Within r2SCAN+rVV10, La4SnI5 (space group C2/m) is found to have a bulk modulus of 23 GPa.

Within DFT-r2SCAN, ScNiBiO (space group P4/nmm) is found to have a bulk modulus of 83 GPa.

ZnAlPSe (space group R3m) was studied in DFT-r2SCAN, where its bulk modulus equals 77 GPa.

Within DFT-r2SCAN, Ba8Ta7WO16N8 (space group P4mm) is found to have a bulk modulus of 134 GPa.

Co2GaGe (space group Fm-3m) was studied in DFT-r2SCAN, where its bulk modulus equals 182 GPa.

Within DFT-r2SCAN, Nb3W2Mo4 (space group P-3m1) is found to have a bulk modulus of 251 GPa.

SrTeO4 (space group P21/c) was studied in r2SCAN+rVV10, where its bulk modulus equals 54 GPa.

Hf7N (space group R-3) was studied in DFT-r2SCAN, where its bulk modulus equals 127 GPa.

Within DFT-r2SCAN, Eu2SiS4 (space group P2_1/m) is found to have a bulk modulus of 40 GPa.

Within DFT-r2SCAN, RaV2O6 (space group Pnma) is found to have a bulk modulus of 50 GPa.

Ba2GaSe4 (space group P21/c) was studied in r2SCAN+rVV10, where its bulk modulus equals 36 GPa.

La3IrGe2 (space group Pnma) was studied in DFT-PBEsol, where its bulk modulus equals 62 GPa.

Zr3Ta2C5 (space group R-3m) was studied in DFT-PBEsol, where its bulk modulus equals 278 GPa.

Within DFT-r2SCAN, Ti2Ga5 (space group Cmcm) is found to have a bulk modulus of 111 GPa.

Ni5Ge (space group Cmme) was studied in DFT-r2SCAN, where its bulk modulus equals 211 GPa.

BaSi4O9 (space group P-6c2) was studied in DFT-r2SCAN, where its bulk modulus equals 147 GPa.

Within r2SCAN+rVV10, CeRhIn4Sb (space group P4/mmm) is found to have a bulk modulus of 72 GPa.

FeCoP (space group Pnma) was studied in DFT-r2SCAN, where its bulk modulus equals 192 GPa.

Within DFT-r2SCAN, Mn6Ga29 (space group P-1) is found to have a bulk modulus of 77 GPa.

laitakarite (Bi4Se2S) was studied in r2SCAN+D4, where its bulk modulus equals 34 GPa.

Within DFT-r2SCAN, FeAl15Sn8O32 (space group P1) is found to have a bulk modulus of 64 GPa.

Sr3Ni4As4 (space group Immm) was studied in r2SCAN+rVV10, where its bulk modulus equals 84 GPa.

BaNb2O6 (space group Pbam) was studied in DFT-r2SCAN, where its bulk modulus equals 129 GPa.

Within DFT-r2SCAN, Fe11Os5 (space group P4/mmm) is found to have a bulk modulus of 240 GPa.